DFT results

Within r2SCAN+rVV10, orthorhombic AuSn4(010)/cubic FeSi(100) (remark: this method failed a lab check: work of separation) is found to have a work of separation of 2.16 J/m².
R-3 CrBr3(0001) on Pnma SrH2(001) was studied in r2SCAN+rVV10, where its work of separation equals 0.353 J/m², its shortest distance across equals 3.20 Å and its interface dipole equals 0.630 eV.
Within r2SCAN+rVV10, orthorhombic TiSi(001)/monoclinic HfSe3(001) (remark: this method failed a lab check: work of separation) is found to have a work of separation of 1.01 J/m².
hexagonal WSe2(0001)/cubic Rb2O(111) was studied in r2SCAN+rVV10, where its work of separation equals 0.342 J/m², its shortest distance across equals 3.42 Å and its interface dipole equals 2.45 eV.
rhombohedral MoS2(0001)/monoclinic SrAl4O7(110) was studied in r2SCAN+rVV10, where its work of separation equals 0.433 J/m², its shortest distance across equals 2.56 Å and its interface dipole equals -0.190 eV.
orthorhombic NiSi(011)/orthorhombic SrCaSn(100), fit 4 was studied in r2SCAN+rVV10 (remark: this method failed a lab check: work of separation), where its work of separation equals 1.73 J/m².
I4/mcm Mo2B(001) on F-43m GaP(100) was studied in r2SCAN+rVV10 (remark: this method failed a lab check: work of separation), where its work of separation equals 3.73 J/m².
Within r2SCAN+rVV10 with HSE06 band edges, rhombohedral Al2O3(0001) grown on trigonal MgI2(0001) is found to have a valence offset (film less substrate) of -0.805 eV and a conduction offset (film less substrate) of 3.25 eV.
Within r2SCAN+rVV10, orthorhombic LaRh(010)/tetragonal AgGaSe2(110) (remark: this method failed a lab check: work of separation) is found to have a work of separation of 1.71 J/m².
P6/mmm TiB2(10-12) on Cmcm CaPtO3(011) was studied in r2SCAN+rVV10 (remark: this method failed a lab check: work of separation), where its work of separation equals 4.56 J/m².
orthorhombic Cu2CdSiS4(110)/cubic Cu2O(111) was studied in r2SCAN+rVV10, where its work of separation equals 0.993 J/m², its shortest distance across equals 2.05 Å and its interface dipole equals -0.0415 eV.
I4/mcm Mo5Si3(100) on Pm-3m BaZrO3(100) was studied in r2SCAN+rVV10 (remark: this method failed a lab check: work of separation), where its work of separation equals 2.09 J/m².
PtGe on Ga2AsSb(001) was studied in r2SCAN with HSE06 band edges (remark: this method failed a lab check: a barrier's change between two contacts on one III–V crystal; this method failed a lab check: a barrier's change between two nitrides or other such compounds on Si or Ge), where its electron barrier equals 0.174 eV and its hole barrier equals 0.238 eV.
Within r2SCAN+rVV10, cubic SrS(100)/cubic CdS(110) is found to have a work of separation of 0.443 J/m², a shortest distance across of 2.70 Å and an interface dipole of -1.25 eV.
Within r2SCAN+rVV10 with HSE06 band edges, P4/nmm LaOF(001) on Fm-3m CaS(100) is found to have a valence offset (film less substrate) of -1.06 eV and a conduction offset (film less substrate) of 1.94 eV.
cubic Lu2O3(100)/tetragonal AgTaF6(001) was studied in r2SCAN+rVV10, where its work of separation equals 1.95 J/m², its shortest distance across equals 1.84 Å and its interface dipole equals -0.328 eV.